hexagonal LaRu$_{2}$ (P6$_{3}$/mmc)
functional: r2SCAN
real permittivity ε′ at 633 nm: -8.2
imaginary permittivity ε″ at 633 nm: 35

tetragonal CaLaPd$_{4}$Si$_{4}$ (P4/mmm)
functional: r2SCAN
real permittivity ε′ at 633 nm: -7.1
imaginary permittivity ε″ at 633 nm: 8.9

Al3Ge (Pm-3m)
functional: r2SCAN
real permittivity ε′ at 633 nm: -65
imaginary permittivity ε″ at 633 nm: 23

rhombohedral CoPd$_{2}$Ag (R-3m)
functional: r2SCAN
real permittivity ε′ at 633 nm: -7.4
imaginary permittivity ε″ at 633 nm: 18

Ca2GaAl3 (R-3m)
functional: r2SCAN
real permittivity ε′ at 633 nm: -7.5
imaginary permittivity ε″ at 633 nm: 14

tetragonal Sc$_{2}$PdZn (P4/mmm)
functional: r2SCAN
real permittivity ε′ at 633 nm: -4.9
imaginary permittivity ε″ at 633 nm: 9.0

orthorhombic Sc$_{3}$Zn$_{4}$Ga$_{4}$ (Immm)
functional: r2SCAN
real permittivity ε′ at 633 nm: 1.2
imaginary permittivity ε″ at 633 nm: 20

tetragonal La$_{2}$Ru$_{3}$PtGe$_{4}$ (P-4m2)
functional: r2SCAN
real permittivity ε′ at 633 nm: 6.3
imaginary permittivity ε″ at 633 nm: 16